Simulation summary

When Cr on Al's site in wurtzite AlN (P63mc) (charge +1, spin 1, about C3v symmetry, nucleus: Al with 4 N at 1.88 to 1.93 Å, 3.13 Å from the atom with the most spin, mean of 6 alike) is calculated with r2SCAN on HSE06 geometries, the ²⁷Al quadrupolar coupling constant is 3.95 MHz and the integrated spin magnetization in the atom's Voronoi volume is 0.006 electrons. When Hf on Al's site next to a vacancy of Al in theta-Al2O3 (C2/m) (charge -1, spin 1/2, on the Al site with 4 O at a mean 1.77 Å and the Al site with 6 O at a mean 1.93 Å, about Cs symmetry, nucleus: Al with 4 O at 1.75 to 1.79 Å, 4.33 Å from the atom with the most spin, mean of 2 alike) is calculated with HSE, the ²⁷Al quadrupolar coupling constant is 5.50 MHz, the EFG asymmetry parameter η is 0.80 and the integrated spin magnetization in the atom's Voronoi volume is 0.001 electrons.